First-principles data

Sc3GaN4 [Pmmm], +0.8% biaxial strain parallel to (010) by r2SCAN meta-GGA → cell volume per atom 11.1 Å³ per atom